Computed values

| formula | space group | system | theory | remark | formation energy relative to that of interstitial O next to a vacancy of Al, vacancy on the 8d Al site [eV] |
|---|---|---|---|---|---|
| Al₃Ni | Pnma | rearranged defect that replaces one Al with O | PBEsol | not checked against measurements | -0.58 |